Simulation summary

Crystal; Case; Functional; Remark; r(Nb···F) of the scissile bond in the transition structure [Å]; abs(ν_imag) at the TS, rigid slab [cm-1]; Transition-state net Bader charge of the adsorbate [e]; E_ZPE(TS) − E_ZPE(IS) [eV]
NbF5* → NbF4* + F* on the Si-terminated NbSi2(10-12) surface with 3.3 N(CH3)2/nm² preadsorbed; A = 1.53 nm²; rev-vdW-DF2; "the surface itself rearranges; the search may have missed a lower arrangement of the layer"; 2.56; 64; -2.12; -0.01